Simulation summary

[ωB97M-V/SMD//B3LYP-D4] aqueous cleavage of the Sb-O bond of Sb(OH)2-OSb(OH)2 (a cluster model of the native oxide of a III-V compound of Sb) by F⁻, 3 added explicit waters, c(etchant) = 1 mol/L, along the associative path (remark: this method missed its lab check): relative electronic energy of the pre-reactive complex (separated reactants set to zero) = -56.2 kJ/mol, electronic energy of TS1 (Sb–F bond formation) relative to the isolated reactants = -47.2 kJ/mol, ΔE_elec of the first intermediate (adduct) vs. separated reactants = -55.2 kJ/mol, electronic energy of TS2 (2 H transfers) relative to the separated reactants = -2.4 kJ/mol, ΔE_elec of INT2 (adduct) vs. separated reactants = -18.3 kJ/mol, third-step (H transfer) transition-state electronic energy relative to the reactants at infinite separation = -3.1 kJ/mol
[ωB97M-V/SMD//B3LYP-D4] Si-O bond breaking by HF2⁻ in the water-solvated Si(OSiH3)2(CH3)-OSiH3 cluster model of a low-permittivity organosilicate, 3 added explicit waters, c(etchant) = 1 mol/L, along the associative path (remark: this method missed its lab check): relative electronic energy of the pre-reactive complex (separated reactants set to zero) = -29.6 kJ/mol, electronic energy of TS1 (Si–F bond formation) relative to the isolated reactants = -12.3 kJ/mol, electronic energy of the intermediate adduct with respect to the isolated reactants = -23.6 kJ/mol, ΔE(TS2, Si–O cleavage + H transfer) vs. separated reactants = -7.5 kJ/mol, electronic energy of the product complex relative to the isolated reactants = -33.1 kJ/mol
[ωB97M-V/SMD//B3LYP-D4] the aqueous cleavage of the Ga-P bond of GaCl2(H2O)-PH2 (a cluster model of GaP) by HCl, 3 further explicit waters, etchant at 1 mol/L, its parts already together, a path on which the metal first binds the new group (remark: this method missed its lab check; includes the metal's uptake of water; the metal may hold too few waters): relative electronic energy of the pre-reactive complex (separated reactants set to zero) = -48.1 kJ/mol, electronic energy of the first transition state relative to the separated reactants (H transfer) = -5.4 kJ/mol, electronic energy of the first intermediate relative to the separated reactants (with the bond whole and no new group other than water on the metal) = -37.7 kJ/mol, second-transition-state electronic energy ΔE measured from the isolated reactants (Ga–Cl bond making) = -35.7 kJ/mol, electronic energy of the second intermediate (bond intact, new non-water ligand on the metal) relative to separated reactants = -67.3 kJ/mol, TS3 electronic energy (Ga-P bond breaks, vs. free reactants) = -66.8 kJ/mol
[ωB97M-V/SMD//B3LYP-D4] neutral hydrolysis of the Sn–N bond of Sn(OH)3-NHSn(OH)3 (a model cluster for the oxidized tin nitride surface) in water, hydrolysis in pure water, 3 additional explicit water molecules (remark: this method missed its lab check; includes the metal's uptake of water; the metal may hold too few waters; forms with a further bridge, which can be much lower, were left out): relative electronic energy of the pre-reactive complex (separated reactants set to zero) = -173.0 kJ/mol, TS electronic energy relative to free reactants (Sn-N bond breaking) = -115.4 kJ/mol, electronic energy of the product complex relative to the isolated reactants = -172.9 kJ/mol
[ωB97M-V/SMD//B3LYP-D4] the aqueous cleavage of the Si-N bond of Si(OH)2-NH in the ring Si(OH)2NH(SiH2NH)2 (a cluster model of silicon nitride) by OH⁻, 3 further explicit waters, etchant at 1 mol/L, associative path (remark: this method missed its lab check): relative electronic energy of the pre-reactive complex (separated reactants set to zero) = -77.8 kJ/mol, electronic energy of TS1 (Si–O bond formation) relative to the isolated reactants = -26.1 kJ/mol, electronic energy of the intermediate adduct with respect to the isolated reactants = -62.1 kJ/mol, electronic energy of TS2 (Si–N bond cleavage and 2 H transfers) relative to separated reactants = -20.2 kJ/mol, electronic energy of the product complex relative to the isolated reactants = -116.5 kJ/mol
[ωB97M-V/SMD//B3LYP-D4] aqueous cleavage of the Si-O bond of Si(C2H5)(OH)2-OSiH3 (a cluster model of a low-k film or a silane's monolayer) by OH⁻, 3 added explicit waters, c(etchant) = 1 mol/L, along the associative path (remark: this method missed its lab check): relative electronic energy of the pre-reactive complex (separated reactants set to zero) = -81.3 kJ/mol, electronic energy of TS1 (Si–O bond formation) relative to the isolated reactants = -28.6 kJ/mol, electronic energy of the intermediate adduct with respect to the isolated reactants = -54.8 kJ/mol, electronic energy ΔE of the second TS (rupture of the Si–O bond) measured from the separated reactants = -45.2 kJ/mol, electronic energy of the product complex relative to the isolated reactants = -86.3 kJ/mol
[ωB97M-V/SMD//B3LYP-D4] the aqueous cleavage of the In-O bond of In(OH)2(H2O)-OZn(OH)(H2O)2 (a cluster model of an oxide of In, Ga, Zn or Sn, such as IGZO or ITO) by acid hydrolysis with H3O⁺, 3 further explicit waters, etchant at 1 mol/L, hydrolysis (remark: this method missed its lab check; includes the metal's uptake of water; the metal may hold too few waters; forms with a further bridge, which can be much lower, were left out): relative electronic energy of the pre-reactive complex (separated reactants set to zero) = -123.6 kJ/mol, TS electronic energy relative to free reactants (In-O bond breaking) = -81.5 kJ/mol, electronic energy of the product complex relative to the isolated reactants = -102.1 kJ/mol
[ωB97M-V/SMD//B3LYP-D4] HF-mediated Y–O bond scission in the Y2O3 model cluster Y(OH)F(H2O)-OY(OH)2(H2O) in water, pathway with the entering group first bound to the metal, at 1 M etchant with 3 more explicit waters (remark: this method missed its lab check; includes the metal's uptake of water; the metal may hold too few waters; forms with a further bridge, which can be much lower, were left out): relative electronic energy of the pre-reactive complex (separated reactants set to zero) = -187.1 kJ/mol, electronic energy of TS1 (Y–F bond formation) relative to the isolated reactants = -150.8 kJ/mol, electronic energy ΔE of intermediate 1 (bond unbroken, new ligand other than H₂O on the metal centre) with respect to the free reactants = -207.4 kJ/mol, electronic energy of TS2 (2 H transfers) relative to the separated reactants = -153.9 kJ/mol, electronic energy of the second intermediate (bond intact, new non-water ligand on the metal) relative to separated reactants = -163.4 kJ/mol, TS3 electronic energy (Y-O bond breaks, vs. free reactants) = -158.3 kJ/mol
[ωB97M-V/SMD//B3LYP-D4] aqueous oxidation of the Si-Si bond of SiH3-SiH3 (a cluster model of silicon) by H2O2 with HCl, 3 extra explicit H2O, preassociated etchant at 1 mol/L, concerted oxidation (remark: this method missed its lab check): relative electronic energy of the pre-reactive complex (separated reactants set to zero) = -12.1 kJ/mol, electronic energy of the transition state relative to the separated reactants (2 Si-O bonds form, Si-Si breaks, O-O breaks and H transfer) = 96.8 kJ/mol, electronic energy of the product complex relative to the isolated reactants = -532.6 kJ/mol
[ωB97M-V/SMD//B3LYP-D4] Si cluster model Si(SiH3)2F-H undergoing Si-H oxidation by H2O2 in water, 3 additional explicit water molecules, 1 M etchant, stepwise oxidation (remark: this method missed its lab check): relative electronic energy of the pre-reactive complex (separated reactants set to zero) = -32.2 kJ/mol, E_el(TS1) − E_el(separated reactants) for Si–O bond formation with H transfer = -7.7 kJ/mol, electronic energy of the intermediate adduct with respect to the isolated reactants = -8.2 kJ/mol, electronic energy of the second transition state relative to the separated reactants (H-O forms, Si-H breaks and O-O breaks) = 57.9 kJ/mol, electronic energy of the product complex relative to the isolated reactants = -478.1 kJ/mol
[ωB97M-V/SMD//B3LYP-D4] cleavage of the Si–Si bond in the Si cluster model Si(SiH3)2(OH)-SiH3 by aqueous HF2⁻, 3 added explicit waters, c(etchant) = 1 mol/L, along the associative path (remark: this method missed its lab check): relative electronic energy of the pre-reactive complex (separated reactants set to zero) = -36.5 kJ/mol, electronic energy of TS1 (Si–F bond formation) relative to the isolated reactants = -8.2 kJ/mol, ΔE_elec of the first intermediate (adduct) vs. separated reactants = -22.6 kJ/mol, electronic energy of the post-cleavage intermediate Int2 (new ligand on the central atom) relative to the separated-reactant asymptote = 6.9 kJ/mol, electronic energy of TS3 (2 H transfers) relative to the separated reactants = 15.7 kJ/mol, electronic energy of the product complex relative to the isolated reactants = -152.4 kJ/mol
[ωB97M-V/SMD//B3LYP-D4] H3PO4-mediated Si–O bond scission in the SiO2 model cluster Si(OSiH3)2(OH)-OH in water, 3 added explicit waters, c(etchant) = 1 mol/L, along the associative path (remark: this method missed its lab check): relative electronic energy of the pre-reactive complex (separated reactants set to zero) = -53.6 kJ/mol, electronic energy of TS1 (Si–O bond formation) relative to the isolated reactants = -25.1 kJ/mol, ΔE_elec of the first intermediate (adduct) vs. separated reactants = -30.9 kJ/mol, electronic energy of TS2 (H transfer) relative to the separated reactants = -11.9 kJ/mol, ΔE_elec of INT2 (adduct) vs. separated reactants = -24.5 kJ/mol, TS3 electronic energy (Si-O bond breaks, vs. free reactants) = -13.8 kJ/mol
[ωB97M-V/SMD//B3LYP-D4] attack of two HF molecules in water that cleaves the Ge–O bond of Ge(OH)3-OGe(OH)3 (a molecular model of GeO2), 3 additional explicit water molecules, 1 M preassociated etchant, associative pathway (remark: this method missed its lab check): relative electronic energy of the pre-reactive complex (separated reactants set to zero) = -62.8 kJ/mol, electronic energy of the first saddle point (Ge–F bond making with 2 H transfers) relative to the separated-reactant asymptote = -39.6 kJ/mol, ΔE_elec of the first intermediate (adduct) vs. separated reactants = -64.5 kJ/mol, electronic energy of TS2 (H transfer) relative to the separated reactants = -58.0 kJ/mol, ΔE_elec of INT2 (adduct) vs. separated reactants = -62.8 kJ/mol, TS3 electronic energy (Ge-O bond breaks, vs. free reactants) = -52.9 kJ/mol
[ωB97M-V/SMD//B3LYP-D4] rupture of the Si–N linkage upon OH⁻ attack on SiF3–NH2 (a molecular model of silicon nitride) in aqueous media, 3 added explicit waters, c(etchant) = 1 mol/L, along the associative path (remark: this method missed its lab check): relative electronic energy of the pre-reactive complex (separated reactants set to zero) = -26.5 kJ/mol, electronic energy of TS1 (Si–O bond formation) relative to the isolated reactants = -23.9 kJ/mol, ΔE_elec of the first intermediate (adduct) vs. separated reactants = -56.3 kJ/mol, electronic energy of TS2 (2 H transfers) relative to the separated reactants = -55.5 kJ/mol, ΔE_elec of INT2 (adduct) vs. separated reactants = -150.7 kJ/mol, third-step (H transfer) transition-state electronic energy relative to the reactants at infinite separation = -99.7 kJ/mol
[ωB97M-V/SMD//B3LYP-D4] aqueous cleavage of the Ge-H bond of GeH(GeH3)2-H (a cluster model of germanium) by water (helped by ethylenediamine), 3 added explicit waters, c(etchant) = 1 mol/L, along the associative path (remark: this method missed its lab check): relative electronic energy of the pre-reactive complex (separated reactants set to zero) = -27.5 kJ/mol, electronic energy of TS1 (Ge–O bond formation) relative to the isolated reactants = 75.9 kJ/mol, ΔE_elec of the first intermediate (adduct) vs. separated reactants = 71.5 kJ/mol, electronic energy of the post-cleavage intermediate Int2 (new ligand on the central atom) relative to the separated-reactant asymptote = 81.2 kJ/mol, third-step (H transfer) transition-state electronic energy relative to the reactants at infinite separation = 86.5 kJ/mol, electronic energy of the product complex relative to the isolated reactants = -6.6 kJ/mol
[ωB97M-V/SMD//B3LYP-D4] Ge–H bond oxidation in GeH(GeH3)2-H (Ge cluster model) by aqueous HO2⁻, no further explicit waters, etchant at 1 mol/L, one-step oxidation (remark: this method missed its lab check; with so few waters the separated reactants lie too high, so the etchant seems too reactive): relative electronic energy of the pre-reactive complex (separated reactants set to zero) = -13.7 kJ/mol, electronic energy of the product complex relative to the isolated reactants = -384.4 kJ/mol
[ωB97M-V/SMD//B3LYP-D4] attack of H3PO4(aq) that breaks the Si–N bond of Si(NH2)2F-NH2 (a cluster representing silicon nitride), 3 added explicit waters, c(etchant) = 1 mol/L, along the associative path (remark: this method missed its lab check): relative electronic energy of the pre-reactive complex (separated reactants set to zero) = -68.4 kJ/mol, electronic energy of TS1 (Si–O bond formation) relative to the isolated reactants = -57.7 kJ/mol, ΔE_elec of the first intermediate (adduct) vs. separated reactants = -124.7 kJ/mol, electronic energy of TS2 (H transfer) relative to the separated reactants = -109.3 kJ/mol, ΔE_elec of INT2 (adduct) vs. separated reactants = -163.5 kJ/mol, TS3 electronic energy referenced to the free reactants (Si-O bond-forming step) = -122.2 kJ/mol
[ωB97M-V/SMD//B3LYP-D4] H3PO4-assisted hydrolysis of the Si–O bond in Si(OH)3-OTi(OH)3 (titanium silicate cluster model) in aqueous solution, 3 added explicit waters, c(etchant) = 1 mol/L, along the associative path (remark: this method missed its lab check; includes the metal's uptake of water; the metal may hold too few waters; forms with a further bridge, which can be much lower, were left out): relative electronic energy of the pre-reactive complex (separated reactants set to zero) = -63.9 kJ/mol, electronic energy of TS1 (Si–O bond formation) relative to the isolated reactants = -24.4 kJ/mol, ΔE_elec of the first intermediate (adduct) vs. separated reactants = -27.3 kJ/mol, electronic energy of TS2 (H transfer) relative to the separated reactants = 3.4 kJ/mol, ΔE_elec of INT2 (adduct) vs. separated reactants = -9.3 kJ/mol, E_el(TS3, Si–O breaking and H transfer) − E_el(separated reactants) = 9.7 kJ/mol
[ωB97M-V/SMD//B3LYP-D4] Si–O bond cleavage in the low-k organosilicate cluster model Si(OSiH3)2(CH3)–OSiH3 by HF with HCl in aqueous solution, 3 additional explicit water molecules, 1 M preassociated etchant, associative pathway (remark: this method missed its lab check): relative electronic energy of the pre-reactive complex (separated reactants set to zero) = -36.1 kJ/mol, electronic energy of the first saddle point (Si–F bond making with 3 H transfers) relative to the separated-reactant asymptote = 5.1 kJ/mol, ΔE_elec of the first intermediate (adduct) vs. separated reactants = -22.9 kJ/mol, ΔE_elec of INT2 (adduct) vs. separated reactants = -23.1 kJ/mol, electronic energy ΔE of the second TS (rupture of the Si–O bond) measured from the separated reactants = -21.9 kJ/mol, electronic energy of the product complex relative to the isolated reactants = -55.1 kJ/mol
[ωB97M-V/SMD//B3LYP-D4] cleavage of the Si–Si bond in the Si cluster model Si(OH)3-SiH2OH by aqueous OH⁻, 3 added explicit waters, c(etchant) = 1 mol/L, along the associative path (remark: this method missed its lab check): relative electronic energy of the pre-reactive complex (separated reactants set to zero) = -99.9 kJ/mol, electronic energy of TS1 (Si–O bond formation) relative to the isolated reactants = -54.6 kJ/mol, ΔE_elec of the first intermediate (adduct) vs. separated reactants = -83.2 kJ/mol, E_el(TS2, Si–Si breaking) − E_el(separated reactants) = -62.3 kJ/mol, electronic energy of the post-cleavage intermediate Int2 (new ligand on the central atom) relative to the separated-reactant asymptote = -96.9 kJ/mol, third-step (H transfer) transition-state electronic energy relative to the reactants at infinite separation = -75.9 kJ/mol
[ωB97M-V/SMD//B3LYP-D4] aqueous cleavage of the Si-N bond of SiF2-NH in the ring SiF2NH(SiH2NH)2 (a cluster model of silicon nitride) by water, associative mechanism, in pure water, 3 extra water molecules treated explicitly (remark: this method missed its lab check): relative electronic energy of the pre-reactive complex (separated reactants set to zero) = -25.1 kJ/mol, electronic energy of TS1 (Si–O bond formation) relative to the isolated reactants = -7.3 kJ/mol, ΔE_elec of the first intermediate (adduct) vs. separated reactants = -15.2 kJ/mol, electronic energy of TS2 (H transfer) relative to the separated reactants = 1.9 kJ/mol, ΔE_elec of INT2 (adduct) vs. separated reactants = -33.7 kJ/mol, electronic energy of TS3 (2 H transfers) relative to the separated reactants = -9.9 kJ/mol
[ωB97M-V/SMD//B3LYP-D4] hydrolytic Si–O cleavage facilitated by aqueous H2PO4⁻ in a Si(OSiH3)F2-OSiH3 cluster representing SiO2, 3 added explicit waters, c(etchant) = 1 mol/L, along the associative path (remark: this method missed its lab check): relative electronic energy of the pre-reactive complex (separated reactants set to zero) = -35.2 kJ/mol, electronic energy of TS1 (Si–O bond formation) relative to the isolated reactants = -24.9 kJ/mol, ΔE_elec of the first intermediate (adduct) vs. separated reactants = -43.7 kJ/mol, electronic energy of TS2 (H transfer) relative to the separated reactants = -43.4 kJ/mol, ΔE_elec of INT2 (adduct) vs. separated reactants = -55.2 kJ/mol, third-step (H transfer) transition-state electronic energy relative to the reactants at infinite separation = -29.3 kJ/mol
[ωB97M-V/SMD//B3LYP-D4] aqueous cleavage of the Si-O bond of SiF3-OB(OH)3⁻ (a cluster model of borosilicate glass) by water (helped by H3PO4), 3 added explicit waters, c(etchant) = 1 mol/L, along the associative path (remark: this method missed its lab check): relative electronic energy of the pre-reactive complex (separated reactants set to zero) = -66.4 kJ/mol, electronic energy of TS1 (Si–O bond formation) relative to the isolated reactants = -52.1 kJ/mol, ΔE_elec of the first intermediate (adduct) vs. separated reactants = -68.4 kJ/mol, electronic energy of TS2 (H transfer) relative to the separated reactants = -48.2 kJ/mol, ΔE_elec of INT2 (adduct) vs. separated reactants = -83.5 kJ/mol, third-step (H transfer) transition-state electronic energy relative to the reactants at infinite separation = -59.1 kJ/mol
[ωB97M-V/SMD//B3LYP-D4] hydrolysis of the Ge–Si bond in the SiGe cluster model GeH(SiH3)F-SiH3 by H2O in aqueous solution, associative mechanism, in pure water, 3 extra water molecules treated explicitly (remark: this method missed its lab check): relative electronic energy of the pre-reactive complex (separated reactants set to zero) = -30.2 kJ/mol, ΔE_elec of the first intermediate (adduct) vs. separated reactants = -31.3 kJ/mol, ΔE(TS2, Ge–Si cleavage + H transfer) vs. separated reactants = 129.7 kJ/mol, electronic energy of the post-cleavage intermediate Int2 (new ligand on the central atom) relative to the separated-reactant asymptote = 119.8 kJ/mol, electronic energy of TS3 (2 H transfers) relative to the separated reactants = 130.9 kJ/mol, electronic energy of the product complex relative to the isolated reactants = -39.2 kJ/mol
[ωB97M-V/SMD//B3LYP-D4] Si-Si oxidation in Si(SiH3)2(OH)-SiH3 (Si cluster model) by aqueous H2O2 + HF, 3 extra explicit H2O, preassociated etchant at 1 mol/L, concerted oxidation (remark: this method missed its lab check): relative electronic energy of the pre-reactive complex (separated reactants set to zero) = -29.0 kJ/mol, electronic energy of the transition state relative to the separated reactants (2 Si-O bonds form, Si-Si breaks, O-O breaks and 3 H transfers) = 45.1 kJ/mol, electronic energy of the product complex relative to the isolated reactants = -561.3 kJ/mol
[ωB97M-V/SMD//B3LYP-D4] aqueous cleavage of the Ga-N bond of [Ga(OH)3-NH2]⁻ (a cluster model of GaN in an alkali) by H2O2 (keeping its O-O bond), pathway with the entering group first bound to the metal, at 1 M etchant with 3 more explicit waters (remark: this method missed its lab check; includes the metal's uptake of water; the metal may hold too few waters): relative electronic energy of the pre-reactive complex (separated reactants set to zero) = -104.1 kJ/mol, electronic energy of TS1 (Ga–O bond formation) relative to the isolated reactants = -73.7 kJ/mol, electronic energy of the intermediate (bond intact, new non-water ligand on the metal) relative to separated reactants = -112.9 kJ/mol, electronic energy ΔE of the second TS (rupture of the Ga–N bond) measured from the separated reactants = -85.3 kJ/mol, electronic energy of the product complex relative to the isolated reactants = -103.0 kJ/mol
[ωB97M-V/SMD//B3LYP-D4] reaction of SiH3-H with F⁻ in water that breaks the Si–H bond, 3 added explicit waters, c(etchant) = 1 mol/L, along the associative path (remark: this method missed its lab check): relative electronic energy of the pre-reactive complex (separated reactants set to zero) = -14.3 kJ/mol, electronic energy of TS1 (Si–F bond formation) relative to the isolated reactants = 11.1 kJ/mol, electronic energy of the intermediate adduct with respect to the isolated reactants = -5.2 kJ/mol, TS2 electronic energy referenced to the free reactants (Si-H bond-breaking and H-transfer step) = 64.0 kJ/mol, electronic energy of the product complex relative to the isolated reactants = -62.1 kJ/mol
[ωB97M-V/SMD//B3LYP-D4] reaction in which HO2⁻ in water oxidizes the silicon–silicon bond of the Si model cluster Si(SiH3)2F-SiH3, 3 additional explicit water molecules, 1 M etchant, stepwise oxidation (remark: this method missed its lab check): relative electronic energy of the pre-reactive complex (separated reactants set to zero) = -39.3 kJ/mol, ΔE_elec of the first intermediate (adduct) vs. separated reactants = -47.2 kJ/mol, electronic energy of the second transition state relative to the separated reactants (Si-O forms and Si-O breaks) = -44.5 kJ/mol, electronic energy of the second intermediate relative to the separated reactants (with the bond whole) = -57.9 kJ/mol, electronic energy of the third transition state relative to the separated reactants (Si-O forms and Si-O breaks) = -48.4 kJ/mol, electronic energy of INT3 (adduct) relative to the separated reactants = -94.2 kJ/mol
[ωB97M-V/SMD//B3LYP-D4] the aqueous cleavage of the Ge-O bond of Ge(OH)3-OGe(OH)3 (a cluster model of GeO2) by NH2OH (by its O), 3 further explicit waters, etchant at 1 mol/L, associative path (remark: this method missed its lab check): relative electronic energy of the pre-reactive complex (separated reactants set to zero) = -66.8 kJ/mol, electronic energy of TS1 (Ge–O bond formation) relative to the isolated reactants = -41.2 kJ/mol, ΔE_elec of the first intermediate (adduct) vs. separated reactants = -74.4 kJ/mol, electronic energy of TS2 (H transfer) relative to the separated reactants = -17.5 kJ/mol, ΔE_elec of INT2 (adduct) vs. separated reactants = -25.8 kJ/mol, TS3 electronic energy (Ge-O bond breaks, vs. free reactants) = -24.6 kJ/mol
[ωB97M-V/SMD//B3LYP-D4] the aqueous cleavage of the Si-Si bond of Si(SiH3)(CH3)(OH)-SiH3 (a cluster model of silicon with carbon) by water, 3 further explicit waters, in pure water, direct path with no adduct (remark: this method missed its lab check): relative electronic energy of the pre-reactive complex (separated reactants set to zero) = -31.8 kJ/mol, electronic energy of the first transition state relative to the separated reactants (Si-O forms, Si-Si breaks and H transfer) = 56.5 kJ/mol, electronic energy of the post-cleavage intermediate (new group on the central atom) minus the sum of the electronic energies of the isolated reactants = 36.5 kJ/mol, electronic energy of TS2 (2 H transfers) relative to the separated reactants = 46.4 kJ/mol, electronic energy of the product complex relative to the isolated reactants = -129.3 kJ/mol
[ωB97M-V/SMD//B3LYP-D4] Si-H oxidation of SiH2F-H by CH3COOOH(aq), 3 additional explicit water molecules, 1 M etchant, stepwise oxidation (remark: this method missed its lab check): relative electronic energy of the pre-reactive complex (separated reactants set to zero) = -27.9 kJ/mol, E_el(TS1) − E_el(separated reactants) for Si–O bond formation with H transfer = -4.7 kJ/mol, electronic energy of the intermediate adduct with respect to the isolated reactants = -10.4 kJ/mol, electronic energy of the second transition state relative to the separated reactants (H-O forms, Si-H breaks, O-O breaks and H transfer) = 44.1 kJ/mol, electronic energy of the product complex relative to the isolated reactants = -486.1 kJ/mol
[ωB97M-V/SMD//B3LYP-D4] the aqueous cleavage of the Si-Si bond of SiH(OH)-SiH2 in the ring SiH(OH)(SiH2)4 (a cluster model of amorphous silicon) by OH⁻, 3 further explicit waters, etchant at 1 mol/L, direct path with no adduct (remark: this method missed its lab check): relative electronic energy of the pre-reactive complex (separated reactants set to zero) = -83.8 kJ/mol, electronic energy of the first transition state relative to the separated reactants (Si-O forms, Si-Si breaks and H transfer) = -5.0 kJ/mol, electronic energy of the post-cleavage intermediate (new group on the central atom) minus the sum of the electronic energies of the isolated reactants = -103.8 kJ/mol, electronic energy of TS2 (H transfer) relative to the separated reactants = -77.0 kJ/mol, electronic energy of the product complex relative to the isolated reactants = -178.2 kJ/mol